Q: What does r²SCAN on HSE06 geometries give for copper at the titanium position (CuTi) in rutile TiO2 (P42/mnm) (charge 0, spin 3/2, about C1 symmetry, nucleus: Ti with 6 O at 1.81 to 2.14 Å, 3.06 Å from the atom with the most spin) (remark: not checked against measurements; a lower, rearranged state exists; the sign means little, as η is near 1)?
A: The ⁴⁷Ti quadrupolar coupling constant is -22.3 MHz.

Task: estimate the DD-PBE0 on HSE06 geometries result for interstitial Ti in 4H-SiC (P63mc) (4H polytype, charge +3, spin 1/2, about Cs symmetry, nucleus: Ti with 6 C at 1.96 to 2.42 Å and 6 Si at 2.23 to 2.54 Å, part of the defect and with the most spin) (remark: not checked against measurements).
Answer: ⁴⁷Ti quadrupolar coupling constant 37.1 MHz